Computed values

With DFT-PBEsol, we obtain for triclinic In₁₂C₂P₃N [#1] a V/N of 20 Å³ per atom.

With HSEsol+SOC, we obtain for tetragonal AgInGa₅ [#123] (under biaxial strain of -2.4% in the (110) plane) a near-Fermi-level density of states (DOS, window half-width ≈ 0.2 eV) of 0.261 states/eV per atom, an energy difference ΔE with respect to the unstrained lattice of 1.840 meV atom⁻¹ and a mean biaxial stress (tension positive) of -0.731 GPa.